Computed values

SiH3Cl adsorbed on Mo(110) | detailed balance with unit sticking on optB88-vdW//rev-vdW-DF2 (remark: the same calculation in rev-vdW-DF2 missed its lab check on binding energies; some starts fell apart, so it may be short-lived) | log10(k_des/s⁻¹) at 200 °C -8.5 | log10(k_des/s⁻¹) at 300 °C -4.2 | log10(k_des/s⁻¹) at 400 °C -1.2
SiF3I adsorbed on Si-terminated tetragonal MoSi2(112) | detailed balance with unit sticking on r2SCAN+rVV10//rev-vdW-DF2 (remark: the same calculation in rev-vdW-DF2 missed its lab check on binding energies) | log10(k_des/s⁻¹) at 200 °C 12.5 | log10(k_des/s⁻¹) at 300 °C 13.1 | log10(k_des/s⁻¹) at 400 °C 13.4
Ir(111) with adsorbed HI | detailed balance with unit sticking on rev-vdW-DF2 (remark: this method missed its lab check on binding energies; some starts fell apart, so it may be short-lived) | log10(k_des/s⁻¹) at 200 °C 7.5 | log10(k_des/s⁻¹) at 300 °C 8.7 | log10(k_des/s⁻¹) at 400 °C 9.5
CH3/C54-TiSi2(131) (Si/Ti-terminated, axis convention a < b < c) | detailed balance with unit sticking on RPBE//rev-vdW-DF2 (remark: the same calculation in rev-vdW-DF2 missed its lab check on binding energies) | log10(k_des/s⁻¹) at 200 °C -1.4 | log10(k_des/s⁻¹) at 300 °C 1.7 | log10(k_des/s⁻¹) at 400 °C 3.9